DFT results

intermetallic NiPd3 [Cmmm, orthorhombic]; r2SCAN; Poisson's ratio (Voigt–Reuss–Hill average) 0.331; longitudinal sound velocity vl (polycrystalline) 4.923 km/s; transverse elastic wave velocity in the polycrystal 2.477 km/s; elastic-constant Debye temperature TD 341.9 K
ordered Hf0.75Ti0.25TaSi [Amm2, orthorhombic], uniaxially strained by -2% along [010]; r2SCAN; distance from Hf to its farthest first-shell neighbor 2.770 Å; mean strain normal to the load axis 0.279 %